Calculated properties

With rev-vdW-DF2, we obtain for adsorbed CO on the (100) surface of rhodium (surface cell area 1.16 nm²) an adsorption energy per adsorbate averaged over the adlayer, 12.0 per square nanometre, negative if bound of -1.91 eV and an adsorption energy per adsorbate averaged over the adlayer, 13.8 per square nanometre, negative if bound of -1.80 eV.